Computed values

* BaCaLi2P2(11-20) surface in P-3m1, 8.8 Å thick: DFT-PBEsol calculated smallest direct gap 1.083 eV
* nickel diselenide, 2D slab: hybrid DFT (HSE06) ionization energy 5.23 eV